We ran r2SCAN+rVV10 on a (0001) slab of Al0.67Sc0.33N in the wurtzite structure between the IrO2 faces of shorted SrIrO3(001) electrodes (8 cation planes thick, ordered alloy with zigzag chains of the rarer cation, cubic perovskite SrIrO3 strained to fit the film, single domain, polarity named as it started, at the interface that the polarization points away from) (remark: not checked against measurements; the electrode is strained by up to 5.1%; the film didn't stay uniform, so its phase and any polarization are only the starting ones; an electrode reconstructed; an interface reacted; the film reconstructed here) and found that its distance along the interface normal from the film's last cations to the 1st electrode layer is 2.19 angstrom, its buckling Δz of the first electrode plane is 2.95 angstrom, its σ_Bader (electrode half next to the interface) is -3.50 e/nm², its avg. Bader charge, outermost film N is -1.50 e and its z(outermost N) − z(outermost cations) in the film (z pointing outward) is 2.72 angstrom.

We ran harmonic transition-state theory on RPBE//rev-vdW-DF2 on the elementary step HCHO* → HCO* + H* on Cl-covered Ir(111) with 7.8 preadsorbed Cl atoms per nm² (slab area 1.03 × 10⁻¹⁴ cm² per cell) (remark: the layer rearranges into a higher form than its reference, and a lower one may exist; the search may have missed a lower arrangement of the layer; any barrier to entering the layer is left out) and found that its log10(sr) at 300 °C, with sr the reactive sticking coefficient without blocking by the layer is -13.4.

When a C atom (in C5H8O2; bonded to 3 H and C; one of 2 alike) of reacted acetylacetone (enol) (turned into C6H11O2 (with CH3 from the slab, on Si)) on CH3-terminated amorphous SiO2 (4.1 Si-CH3 nm⁻²) (adsorbed at an areal density of 0.69/nm²) is calculated with r2SCAN ΔSCF on r2SCAN+rVV10 geometries (remark: not checked against measurements; one small patch, and a learned potential made the glass; other products may be lower), the ΔBE(C 1s) relative to the C bonded to 3 H and C in gaseous acacH, average of 2 such atoms is -1.21 eV, the initial-state part of the C 1s shift (relative to C bonded to 3 H and C in gaseous Hacac, a mean over 2 such atoms) is -0.66 eV and the final-state (screening) part of the C 1s shift (relative to C bonded to 3 H and C in gaseous Hacac, a mean over 2 such atoms) is -0.55 eV.

We ran rev-vdW-DF2 on HCOO* on Ru(0001) bearing 1.9 pre-adsorbed 1,3-cyclohexadiene (chd) molecules per nm² (1.59 nm² cell, chd: 1,3-cyclohexadiene) (remark: this method missed its lab check on clean surfaces) and found that its ΔE_form with H2O, CH4 and H2 gases as the energy reference is 0.59 eV.

When a Ga atom (bonded to 4 O; 2.79 Å from the defect) at an O vacancy holding one H (charge +1; as H on metal; the missing O was bonded to 3 Ga; nearest metals Ga at 1.6 Å, Ga at 2.8 Å, Ga at 2.9 Å, In at 3.1 Å and Ga at 3.5 Å) in a-In-Ga-O (cation ratio In:Ga = 1:2) is calculated with r2SCAN (remark: such values missed their lab check; a learned potential made the glass), the ⁷¹Ga NMR quadrupolar coupling parameter C_Q is 13.2 MHz and the asymmetry parameter η of the electric field gradient tensor is 0.61.

When an In atom (bonded to 5 O; 2.98 Å from the defect) at interstitial H (charge +1; as a hydroxyl; nearest metals Ga at 2.2 Å, In at 2.6 Å, In at 3.0 Å, Ga at 3.1 Å and In at 3.2 Å) in a-In-Ga-O (cation ratio In:Ga = 3:1) is calculated with HSE06 on r2SCAN geometries (remark: such values missed their lab check, which had only other elements; a learned potential made the glass), the ¹¹⁵In NQCC (C_Q) is 202 MHz.

When the point defect Au_{Al} in YAl3N4 in #8 (atomically ordered alloy, substitution at the 2a Wyckoff site, 4 neighbouring N atoms, average site–N distance 1.96 Å) is calculated with DD-RSH-CAM, the E_ZPL (hole capture, initial charge -2) is 2.13 eV, the reorganization energy for hole capture by the q = -2 defect is 0.76 eV, the ⟨ħω⟩ (h⁺ capture, initial q = -2) is 55 meV, the classical barrier for nonradiative hole capture in charge state -2 is 0.62 eV, the emission maximum assuming radiative hole capture by a center of charge -2 is 1.37 eV and the emission FWHM at 300 K for hole capture in charge state -2 is 0.54 eV.

When La_{Zr}–Ta_{Zr} in monoclinic ZrO2 (q = +1, S = 1/2, approximately C1 symmetry) is calculated with DD-PBE0 on HSE06 geometries (remark: a lower, rearranged state exists), the spin population summed over all La atoms is 0.02 electrons, the spin population summed over all O atoms is 1.02 electrons, the spin population summed over all Ta atoms is -0.02 electrons and the spin population summed over all Zr atoms is -0.02 electrons.

We ran r2SCAN on r2SCAN+rVV10 geometries on the reaction Si-CH3 + H2S → Si-SH + CH4 of one molecule with one Si-CH3 bond in organosilicate glass (SiCOH) with CH3/Si = 1 (Si22C22O33H66 model) (chosen typical bond 1.84 Å, attacked Si first shell O at 1.62, 1.63, 1.63 Å plus C at 1.84 Å, leaving C 3×H + 1×Si inclined 111°, 111°, 111° to the bond) (remark: not checked against measurements; the glass is a bond-switching model) and found that its relative energy ΔE of the reactant complex (free gas + empty glass = 0) is 0.00 eV.

We ran r2SCAN+rVV10 on the band of the in-plane vibration of H bonded to three Rh (8 modes per cell) at the reacting site after the step SiH3* → SiH2* + H* (earlier: SiH4 dissociates at its bond to H) on clean Rh(111) (computational cell 1.0 nm² in area) (remark: not checked against measurements; two H had left the Si atom beforehand, which the equation doesn't show; the product may have lower forms) and found that its surface-normal component of the infrared intensity per cell is 0.6 km/mol.

We ran HSE06 on r2SCAN geometries on a Zn atom (bonded to 5 O; 3.63 Å from the defect) at an O vacancy holding one H (charge -1; as H on metal; the missing O was bonded to 1 In and 3 Zn; nearest metals Zn at 2.0 Å, Zn at 2.2 Å, In at 2.2 Å, Zn at 2.4 Å and Zn at 3.2 Å) in amorphous In-Ga-Zn oxide (In:Ga:Zn = 2:1:3) (remark: such values missed their lab check; a learned potential made the glass; it may ionize in a larger cell; metals trap two of the electrons, and in HSE06 such forms are almost never as stable as charge +1) and found that its ⁶⁷Zn quadrupolar coupling constant C_Q is -34.4 MHz.

We ran r2SCAN on a free-standing 0.49 nm thick (0001) film of Ta2N in P-3m1 (3 atomic layers, both faces Ta-terminated and cut 1.26 Å above the next N layer) (remark: this method missed its lab check on elements' work functions) and found that its electron work function is 4.88 eV.

When an O atom (neighbours Ga at 1.83 Å (which has 4 O), Zn at 1.95 Å (4 O), In at 2.08 Å (6 O); 1.52 Å from the defect) at an O vacancy (charge +2; the missing O was bonded to 2 In and 1 Ga; nearest metals Ga at 2.2 Å, In at 2.3 Å, In at 2.4 Å, Zn at 3.0 Å and In at 3.0 Å) in amorphous In-Ga-Zn oxide (In:Ga:Zn = 4:1:1) is calculated with HSE06 ΔSCF on r2SCAN geometries (remark: not checked against measurements; a learned potential made the glass; includes a lasting rearrangement of the glass; without the cell's charged background, about 0.2 eV higher per unit of positive charge), the ΔEB(O 1s) with respect to the pristine-film O average is 0.47 eV.

When fluorine substituted on the oxygen site at the 180° domain wall on (010) in ferroelectric Pca2_1 HfO2 (wall without tetragonal-mode reversal or polar-layer shift, moving with O kept inside its metal tetrahedron, one q = +1 defect per 53 Å² of wall, located at (0.25, 0.25, 0.25) in the non-polar parent cell, 4-fold O site) is calculated with LDA on r2SCAN+rVV10 geometries (remark: not checked against measurements; uncorrected for its images' field, which can attract the wall; may be far too low, as this method favours a form midway through the step), the energy barrier for the DW to step through the point defect, easy direction of motion is 0.014 eV and the barrier to the wall stepping through the defect in the less favourable direction is 0.422 eV.

When the reaction CH3NC(CH3)NCH2* → CH3CNCH3* + CH2N* on Al-terminated Ni2Al3(10-11) is calculated with rev-vdW-DF2 (remark: a much lower path may exist), the TS N···C distance (bond cleavage) is 2.02 angstrom, the imaginary frequency of the transition state (magnitude, rigid slab) is 266 cm^-1, the Bader charge on the adsorbate in the transition state (net) is -3.06 e and the E_ZPE(TS) − E_ZPE(IS) is -0.12 eV.

When the point defect Li_{i} in tetragonal perovskite BaTiO3 is calculated with r2SCAN with HSE06 band edges + a hydrogenic model with r2SCAN's band mass (remark: the perfect host is probably unstable at 0 K; a lower state may be missing; the host's gap is unsure), the E(+/0) - E_VBM is 3.31 eV and the E_CBM - E(+/0) is 0.00 eV.